{"formula": "GaN", "sg": "P63mc", "case": "cleavage fracture along a (10-10) sheet of O_i defects, wurtzite, 1.51 O atoms/nm² (1 per 4 primitive surface cells), charge-neutral supercell, cleaved across an interlayer spacing of 1.84 Å, both faces terminated by Ga and N", "xc": "HSE06 on r²SCAN geometries", "remark": "not checked against measurements", "E_seg per O atom (bulk → relaxed cleavage surface, negative values weaken cohesion) [eV]": -2.19, "relative change in relaxed work of separation with respect to the pure crystal [%]": -14.8, "relaxed work of separation W_sep (both surfaces combined) [J/m²]": 3.05}